GeSc2Te4 in I-4m2 by r2SCAN meta-GGA -> calculated direct band gap 0.514 eV
Ga4B3As7 in R3m, rhombohedral, +1% (0001) biaxial strain by DFT (PBEsol) (remark: doubtful: the gap is so narrow that the bands may be crossed or inverted) -> calculated direct band gap 0.126 eV
wurtzite ZnTe in P6_3mc, hexagonal, [11-20] axis strained uniaxially by +1% by DFT-LDA -> reciprocal of the direction-averaged inverse hole effective mass 0.239 m_e, strain-induced change in total energy 0.519 meV per atom, uniaxial stress (tension positive) 0.595 GPa; vs experimental value: unstrained ZnTe (F-43m): hole mass 0.65 m_e (298 K)
RbCuSe in P63/mmc by DFT (PBEsol) -> minimum optical phonon frequency ω_min at the Γ point (imaginary modes negative) 47.77 cm⁻¹, energy at which optical absorption first reaches 10 per micrometre 2.337 eV, reflectance (589 nm) 22.09 %, real part of the complex refractive index at 589 nm 2.721, extinction coefficient at 589 nm 0.353, real part of the complex refractive index at 193 nm 1.874
Sr2Pd4As3 in I-4m2, at 4 GPa by DFT (PBEsol) -> atomic volume 19.6 Å³/atom
LiMnAs in P4/nmm, +1% biaxial strain in the (100) plane by DFT-LDA -> magnetic moment per atom 0.00 μB/atom
Ta6VRu in I4/mmm by DFT-LDA -> electronic DOS in a window of about ±0.2 eV centered on the Fermi energy 0.961 states/eV per atom
beta-HgS, [111] axis strained uniaxially by -1.2% by Stillinger-Weber (force field) -> strain-induced change in total energy 0.871 meV per atom, uniaxial stress (tension positive) -0.918 GPa